{"compound": "4H-silicon carbide", "space_group": "P6_3mc", "system": "pair made of a N substitutional on C and a Mg substitutional on Si (N_{C}–Mg_{Si}), 4H polytype, charge state +1, S = 1, at the hexagonal C and quasi-cubic Si sites, approximately Cs symmetry", "method": "DD-PBE0 on HSE06 geometries", "net unpaired spin on all carbon atoms combined [electrons]": 1.81, "net unpaired spin on all magnesium atoms combined [electrons]": 0.10, "net unpaired spin on all nitrogen atoms combined [electrons]": 0.01, "net unpaired spin on all silicon atoms combined [electrons]": 0.09}